DFT results

HSE06 gives La2ScTe2S2(100) surface (#139) (4.8 Å slab) (remark: doubtful: it includes the strain energy of another functional's geometry) an E_surf of 0.40 J/m2. OFR2 predicts that W substituting for Hf (site 2 of 2) in Hf3Ta4C7 (P-1) (1 in 6) (remark: doubtful: it includes the strain energy of another functional's geometry) has a substitution energy E_sub of 2.82 eV. LDA gives CoAsS(010) surface (#29) (5.5 Å slab) an E_vac − E_CBM of 4.67 eV. r2SCAN gives intermetallic ScZrGa4(010) surface (#44) (6.6 Å slab) an E_surf of 1.57 J/m2. PET-OMat-S (machine-learned potential) predicts that Be substituting for Ge in beta-Ge3N4 (P63/m) (1 in 18) has a substitution energy E_sub of 1.00 eV. r2SCAN gives the tungsten silicide W2Si (#70) a lattice constant a of 4.861 angstrom, a cell length b of 8.457 angstrom and a lattice parameter c of 16.82 angstrom. HISS gives ordered W0.5Mo0.5AlN2(11-20) surface (#156) (4.5 Å slab) (remark: doubtful: it includes the strain energy of another functional's geometry) an E_surf of 1.70 J/m2. LDA predicts that a neutral I vacancy (site 1 of 2) in β-BiI (C2/m) (24-atom cell) (remark: doubtful) has a total spin moment m_s of the cell of 0.000 μ_B and a maximum spin magnetic moment on a single atom of 0.000 μ_B. PBEsol gives the point defect La_{Sc} in intermetallic Mg2ScZn (#139) (1 in every 10 substituted) a substitution energy E_sub of 0.23 eV. LDA predicts that a (100) film of intermetallic VRh8 (thickness ≈ 8 Å, indexed as {110} in the underlying cubic cell) has a DOS within ~0.2 eV of E_F of 1.217 states/eV per atom. PBEsol predicts that intermetallic ScTi2Fe3 (#123) has a volume of 13.0 Å³ per atom. PBEsol gives the (100) surface of barium cadmium phosphide Ba2CdP2 (#36) (8.9 Å slab) an E_surf of 0.84 J/m2. vdW-DF-C09 gives intermetallic CaAg3Ga3(010) surface (#11) (8.7 Å slab) a DOS within ~0.2 eV of E_F of 0.419 states/eV per atom. HSE06 predicts that the tungsten chromium aluminum carbide WCr3Al2C2 (#156) (remark: doubtful: it includes the strain energy of another functional's geometry) has a ΔE_f of 0.25 eV atom⁻¹. rVV10 gives Bi2PoSe2 (R3m) a c33 of 51.11 GPa, a c44 of 25.53 GPa and a Voigt-Reuss-Hill Poisson ratio ν_VRH of 0.271. PBEsol predicts that intermetallic Hf5MnRh4 (#123) has a ΔE_f of -0.72 eV atom⁻¹.